Compound & Symmetry & System & Method & Remark & Substitutional energy [eV] \\
\hline
Sn2Si5 & C2/m & P atom occupying a Si lattice site (site 2 of 5), 1 in 30 & HSE & - & 0.6 \\
Ti2InN & P6_3/mmc & Zr atom occupying a Ti lattice site, 1 in 16 & HSE & - & 0.2 \\
Sb2AsS2 & C2/m & Fe atom occupying a Sb lattice site (3-fold site), 1 in 12 & r²SCAN+rVV10 & - & 1.7 \\
rhombohedral barium bismuthate & R-3 & Re atom occupying a Bi lattice site (site 1 of 2), 1 in 6 & mBEEF & doubtful: it includes the strain energy of another functional's geometry & -3.2 \\
V2MoSi & P42/mmc & Cr substituting for V, 1 in 16 & DFT-LDA & doubtful: it includes the strain energy of another functional's geometry & 0.3 \\
Nb2CN & Cmc2_1 & S atom occupying a N lattice site, 1 in 8 & r²SCAN-L & doubtful: it includes the strain energy of another functional's geometry & 1.0 \\
Be2CuGaTe4 & I-42m & In atom occupying a Ga lattice site, 1 in 4 & PBEsol+D3(BJ) & doubtful: it includes the strain energy of another functional's geometry & 0.3 \\
Sc5SeS5 & P-1 & Al atom occupying a Sc lattice site (site 2 of 3), 1 in 15 & r²SCAN & - & 3.5 \\
Sn3PtS6Se2 & P3m1 & Sb atom occupying a Se lattice site (next to 3 Pt), 1 in 6 & PET-OMat-S+D3(BJ) (machine-learned potential) & - & 0.7 \\
Ca2Ag4ZnGa3 & C222 & Ge atom occupying a Ga lattice site (4-fold site), 1 in 9 & HSE & doubtful: it includes the strain energy of another functional's geometry & 0.2 \\
ordered Mg0.5Hg0.5SiAs2 & I-4 & Ga atom occupying a Si lattice site (site 2 of 2), 1 in 16 & SOGGA & - & 0.4 \\
Al4NP3 & Amm2 & Pb atom occupying an Al lattice site (next to 4 P), 1 in 24 & DFT-LDA & doubtful: it includes the strain energy of another functional's geometry & 2.7 \\
ordered InP0.5Sb0.5 & P1 & Ge atom occupying a Sb lattice site (site 2 of 2), 1 in 9 & rMS-RPBEl & doubtful: it includes the strain energy of another functional's geometry & 0.8 \\
Cu2HgSnS4 & I-42m & Ga atom occupying a Sn lattice site, 1 in 4 & GGA-PBEsol & - & -0.6 \\
La2BiO2 & I4/mmm & Nb substituting for La, 1 in 10 & HSE & doubtful: the run may have ended in a false, metastable or unconverged electronic or spin state & 4.2 \\
ordered Rh2ZnSn0.5Si0.5 & P4/mmm & Sb atom occupying a Sn lattice site, 1 in 4 & DFT-LDA & doubtful: it includes the strain energy of another functional's geometry & 0.6 \\
RuAg2Zn5 & C2/m & Cu substituting for Zn (next to 4 Ru and 8 Zn), 1 in 20 & r²SCAN & - & -0.1 \\
SrGaP & Pnma & Te atom occupying a P lattice site, 1 in 8 & GGA-PBEsol & doubtful & 0.4 \\
ordered Hf0.5Zr0.5NiGe2 & P4mm & W atom occupying a Zr lattice site, 1 in 4 & DFT-LDA & doubtful: it includes the strain energy of another functional's geometry & 2.5 \\
Sr2Zn2P3 & P-1 & Pb atom occupying a P lattice site (4-fold site), 1 in 12 & PBEsol+D3 & doubtful: it includes the strain energy of another functional's geometry & 2.5 \\
Rh2AgSe4 & I4_1/amd & Cl atom occupying a Se lattice site, 1 in 16 & r²SCAN & - & -0.5 \\
Sn3Ge3Se4Te2 & Cm & Bi atom occupying a Te lattice site (next to 4 Ge and 2 Sn), 1 in 6 & BLYP & doubtful: it includes the strain energy of another functional's geometry & 1.3 \\
ordered In0.5Al0.5P0.875As0.125 & Pm & Ga atom occupying an In lattice site (site 3 of 4), 1 in 8 & r²SCAN & - & -0.3 \\
TaRe3S4Te4 & R3m & Sb atom occupying a S lattice site (next to 3 Re), 1 in 16 & r²SCAN & - & 1.9 \\
TiV2Ir & F-43m & Cr atom occupying a vanadium lattice site (next to 4 Ti and 4 V), 1 in 16 & r²SCAN & - & 0.3 \\
Ba2Au4ZnGa3 & C222 & Al atom occupying a Ga lattice site (4-fold site), 1 in 9 & vdW-DF-cx & doubtful: it includes the strain energy of another functional's geometry & -0.1 \\
BSF & P2_1/m & Br atom occupying a S lattice site, 1 in 16 & N12 & doubtful: it includes the strain energy of another functional's geometry & 2.4 \\
TiNiAl5 & R3m & Ta substituting for Ti, 1 in 4 & TM & doubtful: it includes the strain energy of another functional's geometry & 0.2 \\
MoNi2Si3 & R3m & W substituting for Mo, 1 in 4 & BEEF-vdW & doubtful: it includes the strain energy of another functional's geometry & 0.4 \\
InAl5Sb6 & Pm & Ge substituting for Sb (site 6 of 6), 1 in 12 & DFT-LDA & - & 0.9 \\
γ2-Mn5Al8 & R3m & Si substituting for Mn (next to 6 Al and 6 Mn), 1 in 10 & SevenNet-l3i5 (machine-learned potential) & - & -0.1 \\
Ag2PdSn & P-6m2 & In atom occupying a Pd lattice site, 1 in 9 & HSE & doubtful & -1.2 \\